DFT results

## N8 Si3 Zr3 in Pm
PBEsol results
remark: doubtful
electron effective mass: 0.89 electron masses

## Ba2 Mo1 O8 W1 in I-4
PBEsol results
electron effective mass: 1.88 electron masses

## P2 Pt1 Se6 Sn1 in C2
rev-vdW-DF2 results
electron effective mass: 0.55 electron masses

## Al5P2As3 in Cm
revPBE+D3(BJ) results
remark: doubtful
electron effective mass: 0.33 electron masses

## O7 Sc2 Si1 Ti1 in Cm
PBEsol results
remark: doubtful
electron effective mass: 3.51 electron masses

## Cd1 Ge2 O6 Zn1 in R3
PBE results
electron effective mass: 0.19 electron masses

## Al2 As2 In3 P3 in R3m
r2SCAN+D4 results
electron effective mass: 0.11 electron masses

## Al1 Cs2 Ga1 S4 in C2
rev-vdW-DF2 results
electron effective mass: 0.35 electron masses

## Al4 In1 Lu3 O12 in R3
r2SCAN results
electron effective mass: 0.49 electron masses

## In4 O9 Sc2 in Cm
PBEsol results
electron effective mass: 0.26 electron masses

## Al4 Ga1 P5 in Imm2
PBE results
remark: doubtful
electron effective mass: 0.34 electron masses

## orthorhombic GeSe, freestanding sheet, 1 ML
rev-vdW-DF2 results
remark: doubtful
electron effective mass: 0.19 electron masses

## S1 Sb4 Se5 in Pmn21
r2SCAN+D3(BJ) results
electron effective mass: 0.40 electron masses

## In2Ga2SSe3 in Cm, sheet, 1 layer
r2SCAN+D3(BJ) results
electron effective mass: 0.18 electron masses

## Mg2Zn3S3Se2 in R3m
optB88-vdW results
electron effective mass: 0.17 electron masses

## BiSbSe2Te in R3m
PBEsol+D3(BJ) results
electron effective mass: 0.12 electron masses